Calculated properties

We ran HSE06+D3(BJ) on a Se vacancy near the interface of amorphous HfO2 on monolayer WSe2 (1.6 Å inside the 1L-WSe2 from interface 1, site with 3 bonds to W) (remark: one site in one model; this method missed its lab check) and found that its ε(0/-1) − E_VBM (monolayer WSe2) is 1.13 eV, its transition level below conduction band of monolayer WSe2 (0/-1) is 0.62 eV, its trap energy E_T − E_V for the 0/-1 transition, with respect to the a-HfO2 valence band is 3.49 eV, its (0/-1) charge transition level below the CBM of amorphous HfO2 is 2.07 eV, its ε(-1/-2) − E_VBM (monolayer WSe2) is 1.66 eV and its transition level below conduction band of monolayer WSe2 (-1/-2) is 0.09 eV.